DFT results

[GAM] NaCaNi4In4 [P-1]: DOS near EF (about ±0.4 eV) = 0.670 states/eV per atom
[AM05] BaRhF6 [R-3m], O substituting for F, 8.33% O: DOS near EF (about ±0.4 eV) = 0.599 states/eV per atom, spin polarization near EF = -32.40 %, M_tot per cell = 1.332 μ_B, highest spin moment of any atom = 0.544 μ_B
[HSE12] Al6Fe [Cmcm], point defect Co_{Al} (site 3 of 3), 1 in 24: DOS near EF (about ±0.4 eV) = 0.198 states/eV per atom
[hybrid DFT (HSE06)] GaAuNi2 [P4/mmm], point defect Ge_{Ga}, 1 in 8 (remark: doubtful: the average over energy may be far from the value at the Fermi level itself, and can even change the other way): DOS near EF (about ±0.4 eV) = 0.191 states/eV per atom
[DFT (r2SCAN)] LaSrO4 [C2/m]: DOS near EF (about ±0.4 eV) = 0.902 states/eV per atom, G_Hill = 29.24 GPa, E_VRH = 77.85 GPa, Poisson's ratio (Voigt–Reuss–Hill average) = 0.331, longitudinal acoustic velocity (polycrystalline average) = 4.816 km/s, transverse wave speed cT in a polycrystalline solid = 2.420 km/s
[DFT-PBEsol] Mg2Si [P-62m], Al substituting for Si (site 2 of 2), 1 in 18: DOS near EF (about ±0.4 eV) = 0.252 states/eV per atom
[r2SCAN+rVV10] V4Mn3CaO12 [Im-3], point defect Se_{O}, 1 in 24: DOS near EF (about ±0.4 eV) = 0.290 states/eV per atom, spin polarization near EF = 99.92 %, M_tot per cell = 38 μ_B, highest spin moment of any atom = 4.141 μ_B
[optB88-vdW] Ta2Sn3S2Se8 [P3m1]: DOS near EF (about ±0.4 eV) = 0.310 states/eV per atom
[DFT (r2SCAN)] Ti2C [I41/amd]: DOS near EF (about ±0.4 eV) = 0.493 states/eV per atom
[r2SCAN+SOC] Al5In [P4/mmm], point defect Ge_{Al} (site 1 of 3), 1 in 20: DOS near EF (about ±0.4 eV) = 0.390 states/eV per atom
[DFT-PBEsol] Ga4PtRh [P4/mmm]: DOS near EF (about ±0.4 eV) = 0.445 states/eV per atom
[HSE06+D3(BJ)] 4H(b)-tantalum diselenide, point defect Ru_{Ta} (site 2 of 2), 1 in 12: DOS near EF (about ±0.4 eV) = 0.311 states/eV per atom
[DFT-PBEsol] Zr2Ir2NiCuAl2 [P-4m2]: DOS near EF (about ±0.4 eV) = 0.635 states/eV per atom
[hybrid DFT (HSE06)] Ti3Ni2Si3 [Cmcm], neutral Ti vacancy (15-fold site), 48-atom cell: DOS near EF (about ±0.4 eV) = 0.424 states/eV per atom
[hybrid DFT (HSE06)] Ag5Al [P4/mmm], neutral Al vacancy, 24-atom cell (remark: doubtful): DOS near EF (about ±0.4 eV) = 0.269 states/eV per atom
[DFT-PBEsol] AgAu2Pd4 [P1], point defect V_{Au}[0] (next to 3 Ag, 1 Au and 8 Pd), 28-atom cell: DOS near EF (about ±0.4 eV) = 1.111 states/eV per atom
[DFT-PBEsol] NiCo5Cr2S8 [I-4m2]: DOS near EF (about ±0.4 eV) = 0.928 states/eV per atom, energy relative to the composition-weighted average of CrNi3S4 and CrCo3S4 in their P-43m forms = 2.647 meV per atom
[optPBE-vdW] Mo3NbSe4Te4 [P3m1]: DOS near EF (about ±0.4 eV) = 0.361 states/eV per atom
[DFT-PBEsol] RhLaPF [P4/nmm], point defect P_{Rh}[0], 32-atom cell: DOS near EF (about ±0.4 eV) = 0.403 states/eV per atom
[DFT-PBEsol] VNiO4 [C2/m]: DOS near EF (about ±0.4 eV) = 0.366 states/eV per atom, spin polarization near EF = 27.59 %, highest spin moment of any atom = 0.387 μ_B
[DFT (r2SCAN)] Mo3ReS4Se4 [P3m1], I substituting for Se (site 3 of 4), 1 in 12: DOS near EF (about ±0.4 eV) = 0.449 states/eV per atom
[hybrid DFT (HSE06)] Co3Al [Fm-3m], Cu substituting for Co (next to 4 Al and 4 Co), 1 in 24: DOS near EF (about ±0.4 eV) = 0.364 states/eV per atom, spin polarization near EF = -39.72 %, M_tot per cell = 40.66 μ_B, highest spin moment of any atom = 2.331 μ_B
[r2SCAN+SOC] AuCa2Ge2 [C2/m], point defect Sr_{Ca} (11-fold site), 1 in 12: DOS near EF (about ±0.4 eV) = 0.279 states/eV per atom
[DFT (LDA)] Au2CuGa2 [Fmm2]: DOS near EF (about ±0.4 eV) = 0.292 states/eV per atom
[hybrid DFT (HSE06)] Nb2CSSe, isolated sheet: DOS near EF (about ±0.4 eV) = 0.227 states/eV per atom
[DFT (r2SCAN)] Ru2Ag3LiO6 [C2/m], vanadium dopant on a Ru site, 1 in 6: DOS near EF (about ±0.4 eV) = 0.201 states/eV per atom, spin polarization near EF = -71.00 %, M_tot per cell = 11 μ_B, highest spin moment of any atom = 1.320 μ_B
[DFT (r2SCAN)] Zr6N5 [C2/m], F substituting for N (site 1 of 3), 1 in 15: DOS near EF (about ±0.4 eV) = 0.360 states/eV per atom
[DFT (r2SCAN)] ZnNi2La2 [Immm], point defect V_{La}[0], 30-atom cell: DOS near EF (about ±0.4 eV) = 0.739 states/eV per atom
[HSE06+D3(BJ)] Pt5S5Se4Te [P3m1], point defect O_{i}[0], 45-atom cell: DOS near EF (about ±0.4 eV) = 0.143 states/eV per atom
[hybrid DFT (HSE06)] AlNb2Sc [P4/mmm], point defect Zr_{Sc}, 1 in 8: DOS near EF (about ±0.4 eV) = 0.630 states/eV per atom
[rev-vdW-DF2] Sb4AsTe7 [P-3m1], point defect Cl_{Te} (site 4 of 4), 14.3% Cl: DOS near EF (about ±0.4 eV) = 0.365 states/eV per atom
[DFT-PBEsol] InY3S [Cmcm], point defect P_{S}, 1 in 6: DOS near EF (about ±0.4 eV) = 0.739 states/eV per atom